Calculated properties

AlSr3K3P4 (space group P63mc, hexagonal) was studied in r²SCAN+rVV10, where its mean atoms-in-molecules (AIM) charge on K equals 0.72 e, its mean atoms-in-molecules (AIM) charge on Sr equals 1.41 e, its mean atoms-in-molecules (AIM) charge on Al equals 2.08 e and its mean atoms-in-molecules (AIM) charge on P equals -2.12 e.
BiInSnO6 (space group P42nm) was studied in DFT (r2SCAN), where its mean atoms-in-molecules (AIM) charge on Bi equals 2.66 e, its mean atoms-in-molecules (AIM) charge on In equals 2.04 e, its mean atoms-in-molecules (AIM) charge on Sn equals 2.61 e and its mean atoms-in-molecules (AIM) charge on O equals -1.22 e.
Within DFT (r2SCAN), Pd3AgF9 (space group C2/c, monoclinic) is found to have a mean atoms-in-molecules (AIM) charge on Ag of 0.90 e, a mean atoms-in-molecules (AIM) charge on Pd of 1.45 e and a mean atoms-in-molecules (AIM) charge on F of -0.58 e.
CsTl2SbO4 (space group Pmn21) was studied in r²SCAN+rVV10, where its mean atoms-in-molecules (AIM) charge on Cs equals 0.85 e, its mean atoms-in-molecules (AIM) charge on Tl equals 0.71 e, its mean atoms-in-molecules (AIM) charge on Sb equals 2.74 e and its mean atoms-in-molecules (AIM) charge on O equals -1.25 e.
Within r²SCAN+rVV10, Ba4As (space group Cm) is found to have a mean atoms-in-molecules (AIM) charge on Ba of 0.52 e and a mean atoms-in-molecules (AIM) charge on As of -1.96 e.
Rb3AcPu2Te6 (space group C2/m) was studied in r²SCAN+rVV10, where its mean atoms-in-molecules (AIM) charge on Rb equals 0.78 e, its mean atoms-in-molecules (AIM) charge on Ac equals 1.91 e, its mean atoms-in-molecules (AIM) charge on Pu equals 1.64 e and its mean atoms-in-molecules (AIM) charge on Te equals -1.26 e.
CoNi3Te8 (space group C2/m, monoclinic) was studied in r²SCAN+rVV10, where its mean atoms-in-molecules (AIM) charge on Ni equals 0.06 e, its mean atoms-in-molecules (AIM) charge on Co equals 0.12 e and its mean atoms-in-molecules (AIM) charge on Te equals -0.04 e.
VMg30YO32 (space group P4/mmm, tetragonal) was studied in r²SCAN+U, where its mean atoms-in-molecules (AIM) charge on Y equals 2.12 e, its mean atoms-in-molecules (AIM) charge on Mg equals 1.74 e, its mean atoms-in-molecules (AIM) charge on V equals 1.43 e and its mean atoms-in-molecules (AIM) charge on O equals -1.74 e.
Within DFT (r2SCAN), NbReSi (space group Ima2) is found to have a mean atoms-in-molecules (AIM) charge on Nb of 1.23 e, a mean atoms-in-molecules (AIM) charge on Re of -0.76 e and a mean atoms-in-molecules (AIM) charge on Si of -0.47 e.
Within r²SCAN+rVV10, RaTeF (space group C2/m) is found to have a mean atoms-in-molecules (AIM) charge on Ra of 1.60 e, a mean atoms-in-molecules (AIM) charge on Te of -0.72 e and a mean atoms-in-molecules (AIM) charge on F of -0.88 e.
In2ScCa (space group P4/mmm, tetragonal) was studied in DFT (r2SCAN), where its mean atoms-in-molecules (AIM) charge on Ca equals 1.26 e, its mean atoms-in-molecules (AIM) charge on Sc equals 1.31 e and its mean atoms-in-molecules (AIM) charge on In equals -1.29 e.
AgNa2KCl4 (space group Cmcm, orthorhombic) was studied in r²SCAN+rVV10, where its mean atoms-in-molecules (AIM) charge on K equals 0.86 e, its mean atoms-in-molecules (AIM) charge on Na equals 0.89 e, its mean atoms-in-molecules (AIM) charge on Ag equals 0.51 e and its mean atoms-in-molecules (AIM) charge on Cl equals -0.79 e.